First-principles data

With GGA-PBEsol, we obtain for a 2D form of CrNbSe₃S (remark: doubtful: the cell and its end members may not have kept one structure) an alloy formation energy referenced to the corresponding CrNbSe₄ and CrNbS₄ sheets of -3.954 meV per atom.

With r²SCAN, we obtain for HfGeO₄ [Cmmm] a unit-cell edge length a of 6.486 Å, a unit cell dimension b of 6.623 Å, a c lattice constant of 3.044 Å, a density ρ of 8.001 g/cc, an average nearest-neighbor distance of 1.932 Å and a minimum interatomic distance of 1.883 Å.

Calculations on Au₆Ag [C2/m] with GGA-PBEsol yield an E_f of -0.03 eV per atom.

Calculations on Cs3TaO8 [I-42m] with MACE-MPA-0 (machine-learned potential) yield an incompressibility of 33 GPa.

Calculations on Pb substituting for In (site 1 of 3) in In3Ga2AsSb4 [R3m] (16.7% Pb) with LDA yield a density of states within about 0.4 eV of the Fermi energy of 0.180 states/eV per atom.

Calculations on ordered Au₂As₂.₅P₀.₅ [Cm] with PET-OMat-S (machine-learned potential) yield a mean atomic volume of 22.6 Å³ per atom.

With LDA, we obtain for the (010) surface of TiSiN2O [Cc] (5.8 Å film) (remark: doubtful: it includes the strain energy of another functional's geometry) a surface energy σ of 1.71 J/m^2.

With HSE06, we obtain for a 2D form of ordered BiSbSe₁.₅Te₁.₅ [C2/m] (1-layer-thick film) an ionization potential (IP) of 5.52 eV.

Calculations on C substituting for N (site 2 of 2) in a sheet of ScNbN2Br2 (25% C) with r²SCAN (remark: doubtful) yield a work function of 6.99 eV.

Calculations on In₃GaN₃As(112̄0) [P3m1] (8.9 Å slab) with PET-OMat-S (machine-learned potential) yield a surface energy σ of 0.45 J/m^2.

With PET-OMAD-S (machine-learned potential), we obtain for YTaC₂ [R3̄m] a mean atomic volume of 12.8 Å³ per atom.

With GGA-PBEsol, we obtain for substitutional vanadium on the Ge site in Li₄GeO₄ [Cmcm] (on 1 of 4 sublattice sites) a unit-cell edge length a of 7.822 Å, a unit cell dimension b of 7.282 Å, a c lattice constant of 6.069 Å, an average distance from the dopant site to its 4 nearest neighbors of 1.796 Å and a relative change in volume per atom of 0.286 %.